HISS predicts that La4Ga2Al4SnGe (Imm2, no. 44) (remark: doubtful: the cell and its end members may not have kept one structure) has an energy of mixing from La2GaAl2Ge and La2GaAl2Sn in the P-6m2 structure of -0.611 meV/atom.